DFT results

PBE run on AuPtSn₈, (010) surface slab, ≈12-Å-thick layer with the outermost Sn substituted by Pb, indices in the ordered crystal's lattice basis finished: calculated band-gap energy = 0.0 eV